DFT results

amorphous InGaZnO$_4$ surface model (OH coverage = 6.9 nm⁻²), band of the bend of OH bonded to Al and In (mixed with the bend of OH bonded to two Zn; the lower in wavenumber of 2 such; one mode per cell) at the reacting site before the step O-AlCl2* + H2O → O-AlCl(OH)* + HCl (earlier: AlCl3 monomer binds at O-H and loses Cl as HCl), computational cell 1.2 nm² in area / GGA-PBEsol (remark: such values missed their lab check in r2SCAN+rVV10; one small patch, and a learned potential made the glass) / harmonic wavenumber: 963 cm-1
clean Rh(111), band of the symmetric C-H stretch of CH3 bonded to O (one mode per cell) at the reacting site before the step OMe* → O* + CH3* (earlier: OMe is adsorbed alone), computational cell 1.0 nm² in area / GGA-PBEsol (remark: such values missed their lab check in r2SCAN+rVV10) / harmonic wavenumber: 2933 cm-1